First-principles data

formula; space group; functional; remark; ΔE_mix vs. C2/m CsBr₂ and C2/m CsI₂ [meV per atom]
ordered CsI₁.₅Br₀.₅; Cm; HSE06; doubtful: the cell and its end members may not have kept one structure; -23.25